Within r²SCAN, Cd$_{3}$S$_{4}$SeZn$_{2}$ (#8) is found to have a ⟨d$_{NN}$⟩ (Zn site, 4-fold coordination) of 2.395 angstrom. Within r²SCAN, GeSi$_{5}$Sn$_{2}$ (#111) is found to have an enthalpy of formation of 0.13 eV atom⁻¹. CHfMo$_{3}$N$_{3}$ (#99) was studied in MACE-MPA-0 (machine-learned potential) (remark: without LO-TO splitting), where its highest optical phonon frequency at Γ equals 585 cm⁻¹. Within rMS-RPBEl, AsAuSb (#156) is found to have an average DOS within approximately ±0.2 eV of the Fermi level of 0.498 states/eV per atom and an average electron speed at the Fermi level of 9.172 10⁵ m/s.